First-principles data

Calculations on Ca2KRbP2 (P4mm) with DFT-PBEsol yield a lowest q = 0 optical phonon frequency ν_opt (minus sign if imaginary) of 50.75 cm-1, a relative permittivity εr (electronic contribution, averaged over directions) of 5.597 and a static refractive index n(0) averaged over directions of 2.366.

With TPSS, we obtain for IrTiGe (P-6m2) a cell volume per atom of 15.0 Å³/atom.

Calculations on Al2Ag3Cu3 (P-62m) with EAM (force field) yield a bulk elastic modulus of 94 GPa.

Calculations on ordered Mg0.5Zn0.5O (I41/amd) (-2.4% [001] uniaxial strain) with DFT (r2SCAN) yield a strain averaged over the two transverse directions of 0.828 %.

Calculations on SnSTe (C2/m) (-0.8% isotropic strain within the (100) plane) with DFT (LDA) yield a D(E) averaged from about 0.2 eV below to about 0.2 eV above EF of 0.238 states/eV per atom, a strain-induced change in total energy of 0.928 meV/atom and a mean biaxial stress (tension positive) of -0.738 GPa.

With PBEsol+U, we obtain for ZnPbBe2Te4 (P3m1) a cell volume per atom of 28.1 Å³/atom.

Calculations on CuO (P42/mmc) with TASK yield a D(E) averaged from about 0.2 eV below to about 0.2 eV above EF of 0.563 states/eV per atom and a Fermi velocity averaged over the Fermi surface of 2.895 10⁵ m/s.

With r²SCAN+D3(BJ), we obtain for RbNa2F3 (Immm) a relative permittivity εr (electronic contribution, averaged over directions) of 1.908 and a static refractive index n(0) averaged over directions of 1.381.

With BEEF-vdW, we obtain for B3N2Sb (P3m1) a D(E) averaged from about 0.2 eV below to about 0.2 eV above EF of 0.160 states/eV per atom.

Calculations on ordered In0.125Ga0.875As (R3m) (in the unit cell of InGa7P8) with hybrid DFT (HSE06) yield a computed electronic band gap of 1.47 eV.

With GAM, we obtain for NiRh2YB (P4/mmm) a D(E) averaged from about 0.2 eV below to about 0.2 eV above EF of 0.058 states/eV per atom.

With DFT-PBEsol, we obtain for CuIrLa (P-6m2) a cell volume per atom of 20.4 Å³/atom.

With DFT (r2SCAN), we obtain for AgCu2Mo (P4/mmm) a cell volume per atom of 13.9 Å³/atom.

Calculations on CoAg2SiO4 (I-42m) with hybrid DFT (HSE06) yield a magnetic moment per atom of 0.38 μB/atom.

Calculations on PdGeSi (I4mm) with optB88-vdW yield a ΔHf of 0.10 eV/atom.

Calculations on AlNaCs2Br6 (Fm-3m) with hybrid DFT (HSE06) yield a computed direct band gap of 3.804 eV, a polycrystalline shear modulus in the Voigt-Reuss-Hill approximation of 9.90 GPa, a Young's modulus (Voigt–Reuss–Hill average) of 24.92 GPa, a C11 of 30.90 GPa, a C12 of 10.45 GPa and a C44 of 9.68 GPa.